DFT results

## GaAlN2 (Cm), Cd substituting for Al (site 2 of 3), 1 in 9
WC results
remark: doubtful: it includes the strain energy of another functional's geometry
substitution energy: 5.59 eV